DFT results

Formula	Space group	Case	Method	Result
BiF3	Cmcm	(100) surface, 9.5 Å film	r2SCAN	surface energy per unit area 0.53 J/m2
Ca2Ir2GaAl	C2/c	point defect Ag_{Ir}, 1 out of 8	PET-OMat-S (machine-learned potential)	substitution energy E_sub 0.91 eV
Sc2GeS (10-10)	R-3m	4.3 Å slab	PBEsol	surface energy per unit area 1.21 J/m2
Ti2TaZn6 (10-10)	P6/mmm	18.9 Å slab	PBEsol	surface energy per unit area 1.80 J/m2